Calculated properties

## calcium metaborate [I-4, #82]
r2SCAN results
magnetic moment per atom: 0.00 μ_B/atom

## ScFeB2 [Pnma]
r2SCAN, from the Fermi surface results
average Drude plasma frequency: 1.36 eV

## Cu2P [Fm-3m, #225]
r2SCAN results
magnetic moment per atom: 0.00 μ_B/atom

## B4CoNb2 [C2/m, #12]
r2SCAN results
V/N: 9.4 Å3/atom

## I6Ra2Sr [Immm, #71]
r2SCAN results
crystal density: 4.95 g/cm^3
decomposition energy ΔEd (compound minus competing phases): 31 meV atom⁻¹
atomization energy per atom: 3.36 eV/atom

## GeKNdS4 [P21, #4]
r2SCAN results
remark: 4f moments left out
magnetic moment per atom: 0.00 μ_B/atom

## C3PbSc6Tl2Y3 [P-3m1, #164]
anisotropic Eliashberg theory in r2SCAN results
anisotropic Migdal–Eliashberg critical temperature Tc calculated with r²SCAN: 0.0 K

## In2MgNi3 [P6/mmm, #191]
r2SCAN results
magnetic moment per atom: 0.00 μ_B/atom

## AgBiHgI6 [R3, #146]
HSE06 results
calculated minimum direct band gap: 2.34 eV

## C3OTh3Y [Pm-3m, #221]
PBEsol with the coupling to phonons results
γ: 14.75 mJ/(mol K²)

## Ag2CuP2Rb3 [C2/m, #12]
r2SCAN results
crystal density: 4.48 g/cm^3
decomposition energy ΔEd (compound minus competing phases): -2 meV atom⁻¹
atomization energy per atom: 2.73 eV/atom

## As2Ba3O2Zn2 [R-3m, #166]
r2SCAN results
optical dielectric constant calculated with r2SCAN: 8.14

## FeK2NiO4 [I-4, #82]
r2SCAN+U results
crystal density: 3.48 g/cm^3
decomposition energy ΔEd (compound minus competing phases): 28 meV atom⁻¹

## antimony telluride iodide [C2/m, #12]
r2SCAN+rVV10 with independent particles and G0W0's gap results
electronic contribution to the relative permittivity at the independent-particle level: 11.23
difference in optical absorption threshold between polarizations: 0.20 eV
photovoltaic efficiency limit for an absorber thickness of 500 nm: 18.2 %

## NaAuTe [Pnma]
r2SCAN+rVV10 results
E_f: -0.56 eV/atom

## LiNaSe3Ti [Cm, #8]
r2SCAN results
E_f: -1.33 eV/atom